Simulation summary

LAK on r2SCAN geometries run on a-InGaZnO4 model prepared by cooling at 3 K/ps, O atom (bonded to 1 Ga and 2 Zn at 1.82 to 1.90 Å), sample 2, generated by quenching, no defect introduced (remark: such values missed their lab check; a learned potential made the glass) finished: C_Q (e²qQ/h) of ¹⁷O = 3.27 MHz